1. originally adsorbate-free amorphous InGaZnO$_4$ following an uptake of 7.7 HBr per nm², surface unit cell of 1.16 nm²: r²SCAN+rVV10 (remark: a rebuilt layer, which a real surface needn't reach; from a provisional projection; one patch of a glass that a learned potential made) bond-averaged Br-Ga ICOHP for added Br atoms with Ga coordination number 1 -6.79 eV, mean ICOBI per Br–Ga bond, added Br with 1 Ga neighbours 0.95